| crystal | theory | most stable charge with Fermi level in mid gap [e] | only stable charge [e] |
|---|---|---|---|
| NH on S's site in free-standing monolayer 1T-HfS2 | HSE06 | 0.00 | 0.00 |